DFT-PBEsol gives an intermetallic Ca$_{3}$Mg$_{2}$Ga$_{4}$(010) slab [C2/m] (9.0 Å film) a density of states within about 0.2 eV of the Fermi level of 0.572 states/eV per atom.
HSEsol+SOC predicts that an intermetallic TaNbPd(100) slab [P4/nmm] (4.9 Å film) has a density of states within about 0.2 eV of the Fermi level of 0.784 states/eV per atom.
HISS predicts that a thin film exposing the (001) face of intermetallic LaPtGa$_{2}$ (about 9 Å thick (on the ordered crystal's own axes), with Al for the outermost Ga) has a density of states within about 0.2 eV of the Fermi level of 0.718 states/eV per atom.
BEEF-vdW predicts that an intermetallic Rh$_{2}$Sn(110) slab [Pnma] (10.0 Å film) has a density of states within about 0.2 eV of the Fermi level of 0.913 states/eV per atom.